rev-vdW-DF2 gives TiMoTe4 (P-6m2) (+3% shear strain between [11-20] and [0001]) a D(E) averaged from about 0.2 eV below to about 0.2 eV above E<sub>F</sub> of 0.324 states/eV per atom.